First-principles data

planar-constrained hexagonal h-GaN with 16.7% of the cations replaced by Gd, in-plane lattice fixed to that of wurtzite (0001) at 0% biaxial strain, one Ga₄₀Gd₈N₄₈ special quasirandom structure
functional: HSE06 on r²SCAN+rVV10 geometries
remark: not checked against measurements; 4f levels left out
valence band maximum relative to that of the wurtzite film, aligned at the anions: 0.32 eV
ΔE_c (conduction-band edge minus that of the wurtzite film, anion-referenced): 0.04 eV